Simulation summary

[RPA@r2SCAN] Hf3ZrC3N (space group Amm2, no. 38): heat of formation = -1.3 eV/atom
[GAM] CdZn7 (space group Fm-3m, no. 225): heat of formation = 0.1 eV/atom